Simulation summary

crystal & symmetry & system & theory & remark & result \\
\hline
A15 Mo$_{3}$Pt & - & - & rev-vdW-DF2 & - & electronic DOS in a window of about ±0.4 eV centered on the Fermi energy 1.027 states/eV per atom \\
O1 Se1 U1 & P4/nmm, tetragonal & neutral selenium monovacancy ($\mathrm{V_{Se}}$), supercell of 24 atoms & PBEsol & doubtful & electronic DOS in a window of about ±0.4 eV centered on the Fermi energy 1.799 states/eV per atom; degree of spin polarisation around E$_{F}$ 92.68 % \\